{"compound": "La2Pt8NiPd", "space_group": "P63/mmc, hexagonal", "method": "SCAN+rVV10", "remark": "doubtful: it includes the strain energy of another functional's geometry", "energy relative to the P-6m2 order [meV/atom]": -0.198}
{"compound": "HfTi3Sn2", "space_group": "P-3m1", "system": "P-3m1 order with 43% unlike pairs", "method": "optB88-vdW", "remark": "doubtful: it includes the strain energy of another functional's geometry", "energy relative to the P-6m2 order [meV/atom]": -6.056}
{"compound": "HfNbCS", "space_group": "P63mc, hexagonal", "method": "MACE-MPA-0 (machine-learned potential)", "energy relative to the P-6m2 order [meV/atom]": -9.875}
{"compound": "LiSr2AgP2", "space_group": "Pmma, orthorhombic", "method": "HSE", "remark": "doubtful: it includes the strain energy of another functional's geometry", "energy relative to the P-6m2 order [meV/atom]": -1.328}
{"compound": "ordered Hf0.5Zr0.5Sb0.5As0.5", "space_group": "P63mc, hexagonal", "method": "PET-OMat-S (machine-learned potential)", "energy relative to the P-6m2 order [meV/atom]": -0.796}